Calculated properties

crystal; case; functional; remark; result
polar orthorhombic (Pca21) HfO2 with Mg on 3.12% of the cation sites and compensating vacancies on 1.56% of the O sites; (111) film at +2% biaxial strain, one quasi-random Hf31MgO63 cell, single domain, axis 1 the long one and 3 along the polarization as counted from fluorite; r2SCAN+rVV10; not checked against measurements; "elastic modulus C44 82 GPa; elastic modulus C55 68 GPa; elastic modulus C66 110 GPa"
alpha-Al₂O₃; La on the Al site, charge +2, spin 1, about C1 symmetry, nucleus: Al with 5 O at 1.78 to 2.01 Å, 2.25 Å from the atom with the most spin, mean of 2 alike; r2SCAN on HSE06 geometries; the isotropic part lacks core polarization; "isotropic component of the aluminum-27 hyperfine interaction -7.46 MHz; axial hyperfine coupling constant b of ²⁷Al with A∥ = a + 2b -0.22 MHz"